RPBE predicts that an intact Si-O bond near the interface of HfO2/SiO2 on Si-strained Si0.75Ge0.25(001) (1.7 Å into the amorphous SiO2 from interface 1, the upper (001) face of Si0.75Ge0.25 against SiO2, total charge 0, reaction: among the atoms of Si-O + H2O, a step that breaks Hf-O and O-H and forms O-H and Si-O) (remark: one path at one site in one model; an end point may not be fully relaxed; not checked against measurements) has an energy of reaction (final minus initial state) of 2.33 eV.
r2SCAN+rVV10 on rev-vdW-DF2 geometries predicts that an ordered monolayer of the thiol C7H8S (R-SH → RS* + ½ H2, R = benzyl) on clean Ir(111) (5.24 molecules/nm², 2 per cell) (remark: this kind of calculation missed its lab check; such changes were mostly too negative) has a work function shift relative to the uncoated surface of -2.09 eV.
transition-state theory on HSE06-D3(BJ)//r2SCAN+rVV10 predicts that the reaction N2H4 → NHNH2* + H* (dissociative adsorption) on bare InP(110) (1.47 nm² cell) (remark: r2SCAN+rVV10 missed its lab check on barriers) has a log10(rate/s⁻¹) per free site from the gas at 1 Torr, 400 °C of -0.6, a base-10 logarithm of the rate constant (s⁻¹) at 100 °C, with the adsorbed state as the initial state of -8.2, a base-10 logarithm of the rate constant (s⁻¹) at 200 °C, with the adsorbed state as the initial state of -4.0, a base-10 logarithm of the rate constant (s⁻¹) at 300 °C, with the adsorbed state as the initial state of -1.2 and a base-10 logarithm of the rate constant (s⁻¹) at 400 °C, with the adsorbed state as the initial state of 0.7.
r²SCAN predicts that an excess chlorine atom in a-Ti42Si8N50 (in one cell, at the most stable site, with nearby atoms Ti 2.45, Ti 2.50, Ti 2.56, Ti 2.60, N 2.78, Si 2.81 Å away) (remark: a most stable site has a host atom moved to another place, and a lower one may have been missed; a learned potential made the glass) has an atoms-in-molecules (AIM) net charge on the Cl atom of -0.77 e, a rough estimate of the partial volume of chlorine of -0.2 Å³ and a max. host atom displacement (N moves most) of 3.16 Å.
TASK gives a V_N–F complex near the pseudomorphic Al0.25Ga0.75N/GaN(0001) interface (1.0 Å into the Al0.25Ga0.75N from interface 1, the Ga face, (0001), of GaN against Al0.25Ga0.75N) (remark: one site in one model; the same calculation in HSE06 missed its lab check) an Et − Ev (+2/0), GaN of 2.51 eV.
GGA-PBEsol gives the band of the Ga-O stretch of OH bonded to Ga (the higher in wavenumber of 2 such; one mode per cell) at the reacting site before the step O-H* + O-ZnEt* → (O)2Zn* + C2H6 (earlier: ZnEt2 binds at O-H and loses Et as C2H6) on amorphous InGaZnO4 with a surface OH density of 6.9 nm⁻² (A_cell = 1.2 nm²) (remark: such values missed their lab check in r2SCAN+rVV10; one small patch, and a learned potential made the glass) an ω_harm of 671 cm-1.
HSE06-D3//r2SCAN+rVV10 predicts that MoOCl4 on clean Ge(100)-p(2×2) with buckled dimers (coverage 0.78 per nm², reacted: split into MoOCl3 (on Ge) and Cl (on Ge), 1 Mo-Cl bond opened) (remark: the same calculation in r2SCAN+rVV10 missed its lab check; other products may be lower) has a reaction energy for chemisorption from the gas, with reaction at the surface (negative = exothermic) of -3.36 eV.
r2SCAN+rVV10 gives antipolar orthorhombic (Pbca) HfO2 with Ca on 3.12% of the cation sites and Mo on 3.12% of the cation sites (stress-free, one quasi-random Hf30CaMoO64 cell) an effective coordination number around Ca of 6.8, a mean bond length around Ca of 2.297 Å, an effective coordination number around Hf of 6.8, a mean bond length around Hf of 2.132 Å, an effective coordination number around Mo of 6.4 and a mean bond length around Mo of 1.977 Å.